Calculated properties

At the RPBE//r²SCAN+rVV10 level, the reaction C2H2(g) → C2H2* (addition to dangling bonds; one C atom bonds to each site) at the two atoms of one dimer (bare Si and bare Si) on otherwise H-covered Si(001)-2×1 (2.36 nm² cell) (remark: not checked against measurements) shows a reactant adsorption energy (negative if bound) of -0.04 eV and an energy of reaction, from isolated reactants to product of -2.48 eV. At the r²SCAN+rVV10 level, the etch step (*O)2SiF2 + H2(g) → (*O)SiHF2 + *OH (H2 breaking the Si-O back bond; once the site has reacted with 1 HF) on a-SiO2 (4.1 OH/nm²) (reacting Si: initial d(Si-F) = 1.57, 1.58 Å, d(Si-O) = 1.60, 1.61 Å, 1.61 Å bond broken, 1.45 nm² supercell) (remark: not checked against measurements; one patch of a glass that a learned potential made; one site of one small amorphous model; the surface is metastable, as it has a lower form) shows an E_ads of the reactant (negative if bound) of -0.04 eV, a ΔE_rxn from isolated reactants to product of 0.79 eV and an energy change on forming the product from the separated reactants at the most favourable site identified of 0.69 eV. According to ωB97M-V//r²SCAN+rVV10, the reaction SiH2Cl2(g) → SiHCl2* + H* (dissociative adsorption; SiHCl2 goes to the Ge atom and H to the Si atom) at the two atoms of one dimer (bare Si and bare Ge) on 2×1-reconstructed Si(001), otherwise H-terminated (2.36 nm² slab cell) (remark: not checked against measurements) has a reactant adsorption energy (negative if bound) of -0.44 eV and an energy of reaction, from isolated reactants to product of -2.36 eV.